Simulation summary

Formula & Symmetry & Theory & Bottom of the unoccupied 4f states (r2SCAN+U) [eV] & Position of the highest occupied 4f level (r2SCAN+U) [eV] \\
\hline
CaEu$_2$(BO$_3$)$_2$ & #166 & r2SCAN+U, with Eu²⁺ and U = 5 eV & 12.1 & 1.3 \\
Eu$_2$HF$_3$ & #224 & r2SCAN+U, with Eu²⁺ and U = 5 eV & 11.9 & 1.2 \\
Eu4As2O & I4/mmm & r2SCAN+U, with Eu²⁺ and U = 5 eV & 8.9 & -1.2 \\
EuY$_2$S$_4$ (europium yttrium sulfide) & #122 & r2SCAN+U, with Eu²⁺ and U = 5 eV & 10.6 & 0.5 \\
europium(II) carbonate & #59 & r2SCAN+U, with Eu²⁺ and U = 5 eV & 12.5 & 1.7 \\
NaEuPO$_4$ & #82 & r2SCAN+U, with Eu²⁺ and U = 5 eV & 12.4 & 1.7 \\
EuSiF$_6$ & #163 & r2SCAN+U, with Eu²⁺ and U = 5 eV & 15.1 & 4.2 \\
KEu$_2$InS$_4$ (potassium europium indium sulfide) & #121 & r2SCAN+U, with Eu²⁺ and U = 5 eV & 10.5 & 0.3 \\
EuHgSnS$_4$ (europium mercury tin sulfide) & #40 & r2SCAN+U, with Eu²⁺ and U = 5 eV & 10.6 & 0.3 \\
Eu2Sn & P63/mmc & r2SCAN+U, with Eu²⁺ and U = 5 eV & 8.4 & -1.8 \\
EuNiIr intermetallic & #74 & r2SCAN+U, with Eu²⁺ and U = 5 eV & 8.7 & -0.9 \\
EuSeO3 & R3c & r2SCAN+U, with Eu²⁺ and U = 5 eV & 11.7 & 1.1 \\
K2NiF4-type Eu$_2$TiO$_4$ & - & r2SCAN+U, with Eu²⁺ and U = 5 eV & 12.7 & 2.1 \\
EuB2O3F2 & P321 & r2SCAN+U, with Eu²⁺ and U = 5 eV & 13.3 & 2.6 \\
Eu$_2$GeS$_4$ & #11 & r2SCAN+U, with Eu²⁺ and U = 5 eV & 10.2 & 0.2 \\
europium(II) telluride & #194 & r2SCAN+U, with Eu²⁺ and U = 5 eV & 9.2 & -1.2 \\